PBEsol on HSE06 geometries run on monoclinic ZrO2 (P21/c), La on Zr's site next to N on O's site, charge -1, spin 1/2, on the O site with 4 Zr at a mean 2.21 Å, about C1 symmetry, nucleus: Zr with 6 O at 2.05 to 2.36 Å and 1 N at 2.19 Å, 2.19 Å from the atom with the most spin (remark: this charge is never the stable one; the isotropic part is numerically unsure by about 3 MHz; the isotropic part lacks core polarization) finished: isotropic ⁹¹Zr hyperfine coupling a = 9.86 MHz